When a Zn atom (neighbours O at 1.94, 1.95 and 2.02 Å; nearest metal Zn at 2.76 Å; 1.75 Å from the defect) at an O vacancy (charge +1; the missing O was bonded to 4 Zn; nearest metals Zn at 1.8 Å, Zn at 1.9 Å, Zn at 2.4 Å, Zn at 3.0 Å and Zn at 3.1 Å) in amorphous oxide of Ga and Zn in the atomic ratio 1:5 is calculated with HSE06 on r²SCAN geometries (remark: not checked against measurements; a learned potential made the glass; the isotropic part lacks core polarization; this form is never the stable one in HSE06), the isotropic ⁶⁷Zn hyperfine coupling constant is 234 MHz, the principal value of A(⁶⁷Zn) with the smallest magnitude is 222 MHz, the principal ⁶⁷Zn hyperfine coupling constant of intermediate magnitude is 224 MHz and the largest-magnitude principal component of the zinc-67 hyperfine interaction is 255 MHz.

When a Zn atom (neighbours O at 2.03, 2.05, 2.06 and 2.09 Å; nearest metal In at 2.97 Å; 2.15 Å from the defect) at an O vacancy (charge +1; the missing O was bonded to 2 Ga and 1 Zn; nearest metals Ga at 1.6 Å, Zn at 2.2 Å, Ga at 2.7 Å, Zn at 2.9 Å and Ga at 3.4 Å) in amorphous In-Ga-Zn oxide (In:Ga:Zn = 2:1:2) is calculated with LAK on r²SCAN geometries (remark: not checked against measurements; a learned potential made the glass; the isotropic part lacks core polarization; this form is never the stable one in HSE06), the isotropic ⁶⁷Zn hyperfine coupling constant is 30.8 MHz, the principal value of A(⁶⁷Zn) with the smallest magnitude is 25.1 MHz, the principal ⁶⁷Zn hyperfine coupling constant of intermediate magnitude is 28.5 MHz and the largest-magnitude principal component of the zinc-67 hyperfine interaction is 38.7 MHz.

We ran r²SCAN on a Zn atom (neighbours O at 1.96, 2.00 and 2.07 Å; nearest metal Zn at 2.71 Å; 1.64 Å from the defect) with the most spin in its sphere at an O vacancy (charge +1; the missing O was bonded to 1 In and 2 Zn; nearest metals Zn at 1.6 Å, Zn at 1.7 Å, Zn at 2.7 Å, In at 3.0 Å and In at 3.1 Å) in amorphous In-Ga-Zn oxide (In:Ga:Zn = 1:1:4) (remark: not checked against measurements; a learned potential made the glass; it may ionize in a larger cell; the isotropic part lacks core polarization; this form is never the stable one in HSE06) and found that its isotropic ⁶⁷Zn hyperfine coupling constant is 341 MHz, its principal value of A(⁶⁷Zn) with the smallest magnitude is 330 MHz, its principal ⁶⁷Zn hyperfine coupling constant of intermediate magnitude is 332 MHz and its largest-magnitude principal component of the zinc-67 hyperfine interaction is 361 MHz.

When a Zn atom (neighbours O at 1.94, 1.97, 2.00 and 2.37 Å; nearest metal Ga at 2.84 Å; 2.07 Å from the defect) at an O vacancy (charge +1; the missing O was bonded to 1 Ga and 3 Zn; nearest metals Ga at 1.7 Å, Zn at 2.1 Å, Zn at 2.4 Å, Zn at 2.7 Å and Zn at 3.3 Å) in amorphous In-Ga-Zn oxide (In:Ga:Zn = 1:3:6) is calculated with LAK on r²SCAN geometries (remark: not checked against measurements; a learned potential made the glass; the isotropic part lacks core polarization; this form is never the stable one in HSE06), the isotropic ⁶⁷Zn hyperfine coupling constant is 19.1 MHz, the principal value of A(⁶⁷Zn) with the smallest magnitude is 14.9 MHz, the principal ⁶⁷Zn hyperfine coupling constant of intermediate magnitude is 19.3 MHz and the largest-magnitude principal component of the zinc-67 hyperfine interaction is 23.0 MHz.

When a Zn atom (neighbours O at 1.89, 1.90, 2.12 and 2.19 Å; nearest metal Ga at 2.87 Å; 3.87 Å from the defect) at an O vacancy (charge +1; the missing O was bonded to 2 Ga and 1 Zn; nearest metals Ga at 1.9 Å, Ga at 1.9 Å, Zn at 2.8 Å, Ga at 3.2 Å and Ga at 3.3 Å) in amorphous multicomponent oxide with In, Ga and Zn cations in a mole ratio of 1:3:2 is calculated with HSE06 on r²SCAN geometries (remark: not checked against measurements; a learned potential made the glass; the isotropic part lacks core polarization; this form is never the stable one in HSE06), the isotropic ⁶⁷Zn hyperfine coupling constant is -4.4 MHz, the principal value of A(⁶⁷Zn) with the smallest magnitude is -4.2 MHz, the principal ⁶⁷Zn hyperfine coupling constant of intermediate magnitude is -4.4 MHz and the largest-magnitude principal component of the zinc-67 hyperfine interaction is -4.6 MHz.

We ran LAK on r²SCAN geometries on a Zn atom (neighbours O at 1.97, 2.03, 2.05 and 2.10 Å; H at 1.76 Å; nearest metal Ga at 3.12 Å; 1.76 Å from the defect) at interstitial H (charge 0; as H on metal; nearest metals Zn at 1.7 Å, Zn at 1.8 Å, In at 3.0 Å, Zn at 3.1 Å and Ga at 3.5 Å) in low-density non-crystalline InGaZnO4 (mass density 5.24 g/cm³) (remark: a learned potential made the glass; the structure isn't a minimum in HSE06; the isotropic part lacks core polarization; this form is never the stable one in HSE06) and found that its isotropic ⁶⁷Zn hyperfine coupling constant is -57.4 MHz, its principal value of A(⁶⁷Zn) with the smallest magnitude is -41.7 MHz, its principal ⁶⁷Zn hyperfine coupling constant of intermediate magnitude is -55.4 MHz and its largest-magnitude principal component of the zinc-67 hyperfine interaction is -75.3 MHz.

When a Zn atom (neighbours O at 1.92, 1.95, 2.06 and 2.07 Å; H at 1.90 Å; nearest metal Zn at 3.04 Å; 1.9 Å from the defect) at interstitial H (charge 0; as H on metal; nearest metals Zn at 1.8 Å, Zn at 1.9 Å, In at 2.0 Å, Zn at 2.4 Å and Ga at 3.2 Å) in amorphous In-Ga-Zn oxide (In:Ga:Zn = 2:1:1) is calculated with HSE06 on r²SCAN geometries (remark: a learned potential made the glass; the isotropic part lacks core polarization; this form is never the stable one in HSE06), the isotropic ⁶⁷Zn hyperfine coupling constant is -19.9 MHz, the principal value of A(⁶⁷Zn) with the smallest magnitude is -13.5 MHz, the principal ⁶⁷Zn hyperfine coupling constant of intermediate magnitude is -20.0 MHz and the largest-magnitude principal component of the zinc-67 hyperfine interaction is -26.2 MHz.

We ran HSE06 on r²SCAN geometries on a Zn atom (neighbours O at 2.03, 2.03, 2.07, 2.19 and 2.23 Å; H at 1.78 Å; nearest metal In at 3.13 Å; 1.78 Å from the defect) at interstitial H (charge 0; as H on metal; nearest metals Zn at 1.8 Å, Ga at 2.7 Å, Zn at 2.9 Å, In at 2.9 Å and In at 3.2 Å) in amorphous multicomponent oxide with In, Ga and Zn cations in a mole ratio of 1:1:2 (remark: a learned potential made the glass; the structure isn't a minimum in HSE06; the isotropic part lacks core polarization; this form is never the stable one in HSE06) and found that its isotropic ⁶⁷Zn hyperfine coupling constant is 10.2 MHz, its principal value of A(⁶⁷Zn) with the smallest magnitude is 0.8 MHz, its principal ⁶⁷Zn hyperfine coupling constant of intermediate magnitude is -0.9 MHz and its largest-magnitude principal component of the zinc-67 hyperfine interaction is 30.7 MHz.

We ran LAK on r²SCAN geometries on a Zn atom (neighbours O at 1.87, 1.91 and 1.92 Å; nearest metal Ga at 2.84 Å; 2.53 Å from the defect) at an O vacancy holding one H (charge 0; as H on metal; the missing O was bonded to 2 Ga and 1 Zn; nearest metals Zn at 1.9 Å, Ga at 2.0 Å, Ga at 2.0 Å, Zn at 2.5 Å and Ga at 3.3 Å) in amorphous oxide of Ga and Zn in the atomic ratio 1:2 (remark: not checked against measurements; a learned potential made the glass; it may ionize in a larger cell; the isotropic part lacks core polarization; this form is never the stable one in HSE06) and found that its isotropic ⁶⁷Zn hyperfine coupling constant is 41.0 MHz, its principal value of A(⁶⁷Zn) with the smallest magnitude is 33.2 MHz, its principal ⁶⁷Zn hyperfine coupling constant of intermediate magnitude is 34.4 MHz and its largest-magnitude principal component of the zinc-67 hyperfine interaction is 55.5 MHz.

When a Zn atom (neighbours O at 1.99, 2.01, 2.02 and 2.05 Å; nearest metal Zn at 3.13 Å; 2.4 Å from the defect) at interstitial H (charge 0; as H on metal; nearest metals In at 1.9 Å, Ga at 2.0 Å, Zn at 2.4 Å, In at 3.5 Å and Zn at 3.6 Å) in amorphous multicomponent oxide with In, Ga and Zn cations in a mole ratio of 3:1:1 is calculated with HSE06 on r²SCAN geometries (remark: a learned potential made the glass; the structure isn't a minimum in HSE06; the isotropic part lacks core polarization; this form is never the stable one in HSE06), the isotropic ⁶⁷Zn hyperfine coupling constant is -15.3 MHz, the principal value of A(⁶⁷Zn) with the smallest magnitude is -15.0 MHz, the principal ⁶⁷Zn hyperfine coupling constant of intermediate magnitude is -15.3 MHz and the largest-magnitude principal component of the zinc-67 hyperfine interaction is -15.4 MHz.

When a Zn atom (neighbours O at 1.91, 1.97, 1.97 and 2.07 Å; nearest metal Zn at 2.78 Å; 2.85 Å from the defect) at interstitial H (charge 0; as H on metal; nearest metals Zn at 1.7 Å, In at 2.0 Å, Zn at 2.8 Å, Zn at 2.9 Å and Zn at 3.0 Å) in amorphous multicomponent oxide with In, Ga and Zn cations in a mole ratio of 2:1:3 is calculated with r²SCAN (remark: a learned potential made the glass; the structure isn't a minimum in HSE06; the isotropic part lacks core polarization; this form is never the stable one in HSE06), the isotropic ⁶⁷Zn hyperfine coupling constant is -5.8 MHz, the principal value of A(⁶⁷Zn) with the smallest magnitude is -5.5 MHz, the principal ⁶⁷Zn hyperfine coupling constant of intermediate magnitude is -5.6 MHz and the largest-magnitude principal component of the zinc-67 hyperfine interaction is -6.2 MHz.

We ran HSE06 on r²SCAN geometries on a Zn atom (neighbours O at 1.90, 1.91 and 1.96 Å; H at 1.71 Å; nearest metal Zn at 3.01 Å; 1.71 Å from the defect) at an O vacancy holding two H (charge +1; as two H on metals; the missing O was bonded to 4 Zn; nearest metals Zn at 1.8 Å, Zn at 1.9 Å, Zn at 2.3 Å, Zn at 2.4 Å and Zn at 3.1 Å) in amorphous oxide of In and Zn in the atomic ratio 1:5 (remark: a learned potential made the glass; the structure isn't a minimum in HSE06; the isotropic part lacks core polarization; this form is never the stable one in HSE06) and found that its isotropic ⁶⁷Zn hyperfine coupling constant is -22.1 MHz, its principal value of A(⁶⁷Zn) with the smallest magnitude is -3.6 MHz, its principal ⁶⁷Zn hyperfine coupling constant of intermediate magnitude is -27.3 MHz and its largest-magnitude principal component of the zinc-67 hyperfine interaction is -35.5 MHz.

We ran r²SCAN on a Zn atom (neighbours O at 2.08, 2.09, 2.12, 2.12 and 2.18 Å; H at 1.89 Å; nearest metal Zn at 2.82 Å; 1.89 Å from the defect) at interstitial H (charge 0; as H on metal; nearest metals Zn at 1.9 Å, Zn at 2.2 Å, Zn at 2.7 Å, Zn at 2.7 Å and Zn at 2.9 Å) in amorphous oxide of In and Zn in the atomic ratio 1:3 (remark: a learned potential made the glass; the isotropic part lacks core polarization; this form is never the stable one in HSE06) and found that its isotropic ⁶⁷Zn hyperfine coupling constant is -26.9 MHz, its principal value of A(⁶⁷Zn) with the smallest magnitude is -16.1 MHz, its principal ⁶⁷Zn hyperfine coupling constant of intermediate magnitude is -31.3 MHz and its largest-magnitude principal component of the zinc-67 hyperfine interaction is -33.2 MHz.

We ran r²SCAN on a Zn atom (neighbours O at 1.94, 1.97, 1.97 and 2.04 Å; nearest metal Zn at 2.97 Å; 2.79 Å from the defect) at interstitial H (charge 0; as H on metal; nearest metals Zn at 1.8 Å, Zn at 1.9 Å, Zn at 2.2 Å, Zn at 2.6 Å and Zn at 2.8 Å) in amorphous oxide of Ga and Zn in the atomic ratio 1:1 (remark: a learned potential made the glass; the structure isn't a minimum in HSE06; the isotropic part lacks core polarization; this form is never the stable one in HSE06) and found that its isotropic ⁶⁷Zn hyperfine coupling constant is -6.4 MHz, its principal value of A(⁶⁷Zn) with the smallest magnitude is -5.6 MHz, its principal ⁶⁷Zn hyperfine coupling constant of intermediate magnitude is -6.4 MHz and its largest-magnitude principal component of the zinc-67 hyperfine interaction is -7.0 MHz.

When a Zn atom (neighbours O at 1.90, 1.92 and 1.92 Å; nearest metal In at 2.73 Å; 1.96 Å from the defect) at an O vacancy (charge +1; the missing O was bonded to 2 In and 2 Zn; nearest metals Zn at 2.0 Å, In at 2.0 Å, In at 2.1 Å, Zn at 2.2 Å and Zn at 3.1 Å) in amorphous In-Ga-Zn oxide (In:Ga:Zn = 5:1:6) is calculated with HSE06 on r²SCAN geometries (remark: not checked against measurements; a learned potential made the glass; it may ionize in a larger cell; the isotropic part lacks core polarization; this form is never the stable one in HSE06), the isotropic ⁶⁷Zn hyperfine coupling constant is 162 MHz, the principal value of A(⁶⁷Zn) with the smallest magnitude is 152 MHz, the principal ⁶⁷Zn hyperfine coupling constant of intermediate magnitude is 153 MHz and the largest-magnitude principal component of the zinc-67 hyperfine interaction is 181 MHz.

We ran r²SCAN on a Zn atom (neighbours O at 1.87, 1.93 and 1.93 Å; nearest metal Ga at 3.13 Å; 2.02 Å from the defect) at an O vacancy holding two H (charge +1; as H2; the missing O was bonded to 1 In, 1 Ga and 1 Zn; nearest metals Ga at 2.0 Å, Zn at 2.0 Å, In at 2.9 Å, Ga at 3.1 Å and Ga at 3.2 Å) in amorphous In-Ga-Zn oxide (In:Ga:Zn = 1:2:1) (remark: not checked against measurements; a learned potential made the glass; the isotropic part lacks core polarization; this form is never the stable one in HSE06) and found that its isotropic ⁶⁷Zn hyperfine coupling constant is 81.5 MHz, its principal value of A(⁶⁷Zn) with the smallest magnitude is 74.3 MHz, its principal ⁶⁷Zn hyperfine coupling constant of intermediate magnitude is 76.9 MHz and its largest-magnitude principal component of the zinc-67 hyperfine interaction is 93.2 MHz.